Calculated properties

alarsite (AlAsO₄), +1.5% biaxial strain in (0001), no Poisson relaxation by DFT-PBEsol -> calculated energy band gap 4.08 eV
rhombohedral Ga₃B₂NP₄ (space group R3m) by HSE03 -> calculated lowest direct bandgap 0.224 eV
rhombohedral Sn₃C (space group R-3m) by DFT-PBEsol -> atomic volume 20.6 A^3/atom
trigonal SiP (space group P-3m1) by RPA@r2SCAN -> ΔE (vs. R-3m phase) 8.73 meV per atom
monoclinic AsNO (space group Cc) by DFT-PBEsol (remark: without LO-TO splitting) -> top zone-centre optical mode 957 cm^-1
tetragonal CuPd₃ (space group I4/mmm) by DFT-r2SCAN -> lowest Γ-point phonon frequency excluding acoustic modes (imaginary reported as negative) 119.5 cm^-1
trigonal MgCdZnO₃ (space group P-3m1), -1% uniaxial deformation along [0001] by r2SCAN+D4 (remark: without LO-TO splitting) -> top zone-centre optical mode 621 cm^-1
Zr2TiCu (space group P42/mmc) by DFT-PBEsol -> mean density of states in a window of roughly ±0.2 eV centred on E_F 1.296 states/eV per atom, modulus of rigidity (Hill average) 41.36 GPa, modulus of elasticity (Hill average) 110.8 GPa, second-order elastic constant C11 208.0 GPa, second-order elastic constant C12 68.03 GPa, second-order elastic constant C13 71.51 GPa
cubic MgNbCu₄ (space group F-43m) by SevenNet-l3i5 (machine-learned potential) -> polycrystalline longitudinal sound velocity 5.119 km s⁻¹, isotropic aggregate V_S 2.588 km s⁻¹, Debye temperature from elastic constants 358.8 K
monoclinic Pb₆S₅Te (space group C2/m) by DFT-PBEsol -> modulus of rigidity (Hill average) 29.49 GPa, modulus of elasticity (Hill average) 75.17 GPa, Poisson's ratio (Voigt–Reuss–Hill average) 0.275, polycrystalline longitudinal sound velocity 3.475 km s⁻¹, isotropic aggregate V_S 1.937 km s⁻¹
rhombohedral Ti₃Al₂ (space group R-3m) by WC -> formation energy -0.30 eV atom⁻¹
Hf4CuZn (space group P4/mmm) by DFT-PBEsol -> bulk elastic modulus 123 GPa
rhombohedral In₃Al₄P₄As₃ (space group R3m), under 2 GPa pressure by DFT-HSE06 (remark: without LO-TO splitting) -> top zone-centre optical mode 470 cm^-1
double perovskite NaLa₂TaO₆, -2.4% biaxial strain in (010), no Poisson relaxation by DFT-PBEsol (remark: without LO-TO splitting) -> top zone-centre optical mode 748 cm^-1
rhombohedral CdB₂SiO₆ (space group R-3) by LDA+U -> average high-frequency dielectric constant 3.546, orientationally averaged refractive index in the long-wavelength limit 1.883, Δn (n_e − n_o) -0.094
monoclinic Ge₅C₃ (space group Cm), (001) biaxial strain, ε = -1% by DFT-PBEsol (remark: without LO-TO splitting) -> top zone-centre optical mode 1012 cm^-1
tetragonal ScZrRuCo (space group P4mm) by DFT-PBEsol -> mean density of states in a window of roughly ±0.4 eV centred on E_F 0.491 states/eV per atom
tetragonal Sc₃PdN (space group I4/mcm) by DFT-PBEsol -> atomic volume 16.2 A^3/atom
Gd3ScO (space group Pm-3m), +1.2% biaxial strain in the (001) plane by HISS (remark: not the ground state) -> mean density of states in a window of roughly ±0.2 eV centred on E_F 0.383 states/eV per atom, spin polarization near the Fermi level 38.07 %, maximum spin magnetic moment on a single atom 7.278 Bohr magnetons, energy difference ΔE with respect to the unstrained lattice 2.184 meV per atom, average in-plane normal stress (+ tensile, − compressive) 1.182 GPa
rhombohedral BiSb₃Se₄Te₂ (space group R3m) by r2SCAN+rVV10 -> directionally averaged hole effective mass (harmonic mean) 0.301 m₀
tetragonal Ta₃Ru (space group P4/mmm) by HSE12s+SOC -> mean density of states in a window of roughly ±0.2 eV centred on E_F 0.324 states/eV per atom, Fermi-surface average of v_F 6.626 10⁵ m/s
tetragonal ordered AgBr₀.₂I₀.₈ (space group I4/mmm), +2% biaxial strain in (110), no Poisson relaxation by DFT-HSE06 -> calculated energy band gap 1.90 eV
rhombohedral Cd₃HgZn₃Te₇ (space group R3m) by DFT-r2SCAN -> density 5.962 g/cc, average nearest-neighbour interatomic distance 2.725 Å, a-axis length 4.497 Å, lattice parameter c 77.64 Å, mean distance d_avg of the 4 nearest atoms from the Te site 2.762 Å
Nb2TiC3 (space group Immm) by DFT-r2SCAN -> a-axis length 3.137 Å, b-axis length 4.433 Å, lattice parameter c 9.406 Å, density 6.849 g/cc, average nearest-neighbour interatomic distance 2.199 Å